Computed values

HISS run on tetragonal GaZn2Au in P4/mmm, no. 123 (remark: without LO-TO splitting) finished: highest Γ-point phonon frequency = 206 cm^-1
DFT-PBEsol run on trigonal Zn2SeTe in P3m1, no. 156, at 0.5 GPa (remark: without LO-TO splitting) finished: highest Γ-point phonon frequency = 233 cm^-1
vdW-DF run on rhombohedral BiCa2SbO6 in R-3, no. 148 (remark: without LO-TO splitting) finished: highest Γ-point phonon frequency = 574 cm^-1
Stillinger-Weber (force field) run on orthorhombic Zn2HgCdS4 in Amm2, no. 38 (remark: without LO-TO splitting) finished: highest Γ-point phonon frequency = 446 cm^-1